Compound; Symmetry; Theory; Remark; Result
1L-BN/1L-MgAl2Se4; -; r2SCAN+rVV10 with HSE06 band edges; -; conduction band offset (BN relative to MgAl2Se4) 2.17 eV
GaAs(001)/MnSi interface; -; r2SCAN with HSE06 band edges; "this method failed a lab check: a barrier's change between two contacts on one III–V crystal; this method failed a lab check: a barrier's change between two nitrides or other such compounds on Si or Ge"; "electron injection barrier 0.576 eV; hole injection barrier 0.649 eV"
TaGe2(10-10) [P6_222]/HfZrO4(101) [P-1] [baddeleyite (-101)] stack; -; r2SCAN+rVV10; this method failed a lab check: work of separation; work of separation 1.90 J m-2
Pt3La on amorphous Al2O3; -; r2SCAN; a learned potential made the glass; "Φ_m,vac (separated metal slab) 2.67 eV; rigid work of separation 2.25 J m-2"
AgTaF6(001) [P4_2/mcm]/GaN(10-10) [P6_3mc]; -; r2SCAN+rVV10 with HSE06 band edges; -; "valence band offset (AgTaF6 relative to GaN) -2.48 eV; conduction band offset (AgTaF6 relative to GaN) -0.476 eV"
Bi2Ca(130); Cmcm; r2SCAN+rVV10; -; γ_surf 0.6 J m-2
MgSe(100) [Fm-3m]/SrTiO3(100) [Pm-3m], coincidence cell 2; -; r2SCAN+rVV10 with HSE06 band edges; -; "valence band offset (MgSe relative to SrTiO3) 2.34 eV; conduction band offset (MgSe relative to SrTiO3) 1.54 eV"
junction between Al0.3125Ga0.6875As0.5P0.5 and GaP0.1875As0.8125 on a (001) GaAs substrate; -; HSE06 + SOC; -; "conduction band offset (GaP0.1875As0.8125 relative to Al0.3125Ga0.6875As0.5P0.5) -0.0977 eV; valence band offset (Al0.3125Ga0.6875As0.5P0.5 relative to GaP0.1875As0.8125) -0.279 eV; calculated band gap E_g of Al0.3125Ga0.6875As0.5P0.5 1.84 eV; calculated band gap E_g of GaP0.1875As0.8125 1.46 eV"
Ti2AlN(0001) [P6_3/mmc] on Ag2SiO3(010) [P2_12_12_1]; -; r2SCAN+rVV10 with HSE06 band edges; this method failed a lab check: a barrier's change between two metals on one substrate; "electron injection barrier 0.373 eV; hole injection barrier 1.65 eV"
BaSrTi2O6(110) [I4mm] [perovskite (100)]/RuS2(100) [Pa-3]; -; r2SCAN+rVV10 with HSE06 band edges; -; "valence band offset (BaSrTi2O6 relative to RuS2) -0.467 eV; conduction band offset (BaSrTi2O6 relative to RuS2) 1.09 eV"
Li(110) [Im-3m]/ZrRh3(100) [Pm-3m] stack, coincidence cell 4; -; r2SCAN+rVV10; -; "work of separation 2.97 J m-2; shortest interatomic distance across the interface 2.53 Å; contact potential difference -1.54 eV"
1L-PtSeS/1L-MoSeS; -; r2SCAN+rVV10; -; "interlayer binding energy 16.1 meV Å⁻²; interlayer separation 3.33 Å; interfacial dipole 0.0379 eV"
ZnSiO3(110) [C2/c]/Rb2O(100) [Fm-3m] stack; -; r2SCAN+rVV10; -; "work of separation 0.417 J m-2; shortest interatomic distance across the interface 2.75 Å; interfacial dipole 2.71 eV"
1L-WS2/1L-HfNI; -; HSE06 with r2SCAN's spin-orbit shift; -; "calculated band gap E_g of HfNI 1.37 eV; calculated band gap E_g of WS2 2.04 eV"
B4C(010) [Cm]/YNiBi(110) [F-43m]; -; r2SCAN+rVV10 with HSE06 band edges; -; "valence band offset (B4C relative to YNiBi) -1.54 eV; conduction band offset (B4C relative to YNiBi) 2.02 eV"
Ni3Ge(110) [Pm-3m]/IrO2(100) [P4_2/mnm] stack; -; r2SCAN+rVV10; -; "work of separation 3.14 J m-2; shortest interatomic distance across the interface 1.82 Å; contact potential difference -2.05 eV"
NiFe2O4(100) [Imma] [spinel (110)]/BaSnO3(110) [Pm-3m]; -; r2SCAN+rVV10 with HSE06 band edges; -; "valence band offset (NiFe2O4 relative to BaSnO3) 1.37 eV; conduction band offset (NiFe2O4 relative to BaSnO3) 1.30 eV"
ordered AgIn0.5Ga0.5Te2; I-4; r2SCAN; -; "elastic shear modulus 16 GPa; modulus of elasticity 42 GPa"
Ni3S2(10-11) [R32]/MgAl2C2(0001) [P-3m1] stack; -; r2SCAN+rVV10; this method failed a lab check: work of separation; work of separation 1.25 J m-2
Mo(100) [Im-3m]/BaNiO3(10-10) [P6_3/mmc] stack; -; r2SCAN+rVV10; this method failed a lab check: work of separation; work of separation 3.06 J m-2
Al(100) [Fm-3m] on LaInO3(100) [Pnma]; -; r2SCAN+rVV10 with HSE06 band edges; this method failed a lab check: a barrier's change between two metals on one substrate; "electron injection barrier 0.225 eV; hole injection barrier 4.12 eV"
1L-In2Se3-tet/1L-arsenene; -; r2SCAN+rVV10; -; "interlayer binding energy 11.8 meV Å⁻²; interlayer separation 3.62 Å; interfacial dipole 0.00360 eV"
ScPd3(100) [Pm-3m] on Bi2TeO6(010) [Cmce]; -; r2SCAN+rVV10 with HSE06 band edges; this method failed a lab check: a barrier's change between two metals on one substrate; "electron injection barrier 0.135 eV; hole injection barrier 2.83 eV"
AlGaN2(100) [Pmc2_1] [wurtzite (11-20)]/AlGaAs2(112) [P-4m2] [zincblende (110)] stack; -; r2SCAN+rVV10; -; "work of separation 1.26 J m-2; shortest interatomic distance across the interface 1.90 Å; interfacial dipole -0.126 eV"